compound, space group, method, result
La2Pt5Si, #44, r2SCAN, unscreened plasma energy of free electrons 4.06 eV; least unscreened plasma energy over polarisations 2.24 eV; lowest plasmon 11.50 eV; plasmonic quality −ε1/ε2 at 633 nm 0.26; sunlight absorbed by an opaque piece 43 %; daylight through a 10 nm film 28 %
YScAl4, #216, r2SCAN, unscreened plasma energy of free electrons 3.88 eV; lowest plasmon 14.78 eV; sunlight absorbed by an opaque piece 41 %; daylight through a 10 nm film 15 %; mean interband ε2 from 800 to 2500 nm 29
Hf2NbGe, #123, r2SCAN, unscreened plasma energy of free electrons 4.11 eV; least unscreened plasma energy over polarisations 3.76 eV; lowest plasmon 18.98 eV; sunlight absorbed by an opaque piece 44 %; daylight through a 10 nm film 23 %; width of hyperbolic range 0.00 eV
Cu3Al, #62, r2SCAN, unscreened plasma energy of free electrons 6.84 eV; least unscreened plasma energy over polarisations 6.65 eV; lowest plasmon 14.93 eV; plasmonic quality −ε1/ε2 at 633 nm 2.1; sunlight absorbed by an opaque piece 23 %; daylight through a 10 nm film 47 %
AuGe, #194, r2SCAN, unscreened plasma energy of free electrons 7.55 eV; least unscreened plasma energy over polarisations 7.27 eV; lowest plasmon 12.62 eV; plasmonic quality −ε1/ε2 at 633 nm 0.94; sunlight absorbed by an opaque piece 24 %; daylight through a 10 nm film 17 %
Ag2Au7Ga2, #71, r2SCAN, unscreened plasma energy of free electrons 6.00 eV; least unscreened plasma energy over polarisations 5.47 eV; plasmonic quality −ε1/ε2 at 633 nm 1.5; sunlight absorbed by an opaque piece 23 %; daylight through a 10 nm film 32 %; width of hyperbolic range 0.00 eV
Au7Ge, #225, r2SCAN, unscreened plasma energy of free electrons 5.49 eV; plasmonic quality −ε1/ε2 at 633 nm 1.7; sunlight absorbed by an opaque piece 25 %; daylight through a 10 nm film 38 %; mean interband ε2 from 800 to 2500 nm 76
RhVO4, Cmmm, r2SCAN, unscreened plasma energy of free electrons 2.79 eV; least unscreened plasma energy over polarisations 2.45 eV; lowest plasmon 10.06 eV; sunlight absorbed by an opaque piece 62 %; daylight through a 10 nm film 44 %; width of hyperbolic range 0.00 eV
CuTiS2, R3m, r2SCAN, unscreened plasma energy of free electrons 1.60 eV; least unscreened plasma energy over polarisations 1.32 eV; lowest plasmon 20.28 eV; interband onset 0.77 eV; sunlight absorbed by an opaque piece 62 %; daylight through a 10 nm film 45 %
In3Sn, #71, r2SCAN, unscreened plasma energy of free electrons 9.33 eV; least unscreened plasma energy over polarisations 8.05 eV; lowest plasmon 11.51 eV; plasmonic quality −ε1/ε2 at 633 nm 2.1; sunlight absorbed by an opaque piece 10 %; daylight through a 10 nm film 14 %
TiCoB, #189, r2SCAN, unscreened plasma energy of free electrons 3.66 eV; least unscreened plasma energy over polarisations 1.11 eV; lowest plasmon 13.88 eV; sunlight absorbed by an opaque piece 42 %; daylight through a 10 nm film 16 %; width of hyperbolic range 0.35 eV
CaAg2In, P63/mmc, r2SCAN, unscreened plasma energy of free electrons 5.64 eV; least unscreened plasma energy over polarisations 4.83 eV; lowest plasmon 10.50 eV; plasmonic quality −ε1/ε2 at 633 nm 1.5; sunlight absorbed by an opaque piece 28 %; daylight through a 10 nm film 51 %
Sc3ZrNi4, #166, r2SCAN, unscreened plasma energy of free electrons 5.07 eV; least unscreened plasma energy over polarisations 4.81 eV; lowest plasmon 13.64 eV; sunlight absorbed by an opaque piece 42 %; daylight through a 10 nm film 41 %; width of hyperbolic range 0.00 eV
Ca3Mg2Zn, #123, r2SCAN, unscreened plasma energy of free electrons 5.24 eV; least unscreened plasma energy over polarisations 5.15 eV; lowest plasmon 10.38 eV; plasmonic quality −ε1/ε2 at 633 nm 0.72; sunlight absorbed by an opaque piece 30 %; daylight through a 10 nm film 40 %
MnAl, #62, r2SCAN, unscreened plasma energy of free electrons 4.76 eV; least unscreened plasma energy over polarisations 3.94 eV; lowest plasmon 17.46 eV; plasmonic quality −ε1/ε2 at 633 nm 0.02; sunlight absorbed by an opaque piece 44 %; daylight through a 10 nm film 28 %
Cu3Zn2, #43, r2SCAN, unscreened plasma energy of free electrons 7.25 eV; least unscreened plasma energy over polarisations 6.69 eV; lowest plasmon 13.01 eV; plasmonic quality −ε1/ε2 at 633 nm 0.80; sunlight absorbed by an opaque piece 27 %; daylight through a 10 nm film 25 %
YCo2Ga2B, #123, r2SCAN, unscreened plasma energy of free electrons 3.73 eV; least unscreened plasma energy over polarisations 3.02 eV; lowest plasmon 15.63 eV; sunlight absorbed by an opaque piece 50 %; daylight through a 10 nm film 37 %; width of hyperbolic range 0.00 eV
TiTaSe, P4/nmm, r2SCAN+rVV10, unscreened plasma energy of free electrons 3.70 eV; least unscreened plasma energy over polarisations 1.09 eV; lowest plasmon 20.96 eV; sunlight absorbed by an opaque piece 51 %; daylight through a 10 nm film 31 %; width of hyperbolic range 0.20 eV
V2C, #164, r2SCAN, unscreened plasma energy of free electrons 2.75 eV; least unscreened plasma energy over polarisations 2.68 eV; lowest plasmon 12.40 eV; sunlight absorbed by an opaque piece 42 %; daylight through a 10 nm film 15 %; width of hyperbolic range 0.00 eV
Y4SnBi3, #221, r2SCAN+rVV10, unscreened plasma energy of free electrons 3.15 eV; lowest plasmon 14.73 eV; sunlight absorbed by an opaque piece 58 %; daylight through a 10 nm film 42 %; mean interband ε2 from 800 to 2500 nm 18
Sr2In2Sn, #12, r2SCAN, unscreened plasma energy of free electrons 2.60 eV; least unscreened plasma energy over polarisations 1.23 eV; lowest plasmon 10.78 eV; sunlight absorbed by an opaque piece 50 %; daylight through a 10 nm film 26 %; width of hyperbolic range 0.32 eV
Ca3Cu3Ga, #12, r2SCAN, unscreened plasma energy of free electrons 3.36 eV; least unscreened plasma energy over polarisations 2.26 eV; lowest plasmon 10.91 eV; plasmonic quality −ε1/ε2 at 633 nm 0.78; sunlight absorbed by an opaque piece 32 %; daylight through a 10 nm film 38 %
YAu9Zn3, #12, r2SCAN, unscreened plasma energy of free electrons 5.34 eV; least unscreened plasma energy over polarisations 5.05 eV; plasmonic quality −ε1/ε2 at 633 nm 1.2; sunlight absorbed by an opaque piece 27 %; daylight through a 10 nm film 32 %; width of hyperbolic range 0.00 eV
W4Mo5Cr, P4/mmm, r2SCAN, unscreened plasma energy of free electrons 6.90 eV; least unscreened plasma energy over polarisations 6.72 eV; lowest plasmon 15.65 eV; sunlight absorbed by an opaque piece 36 %; daylight through a 10 nm film 15 %; width of hyperbolic range 0.00 eV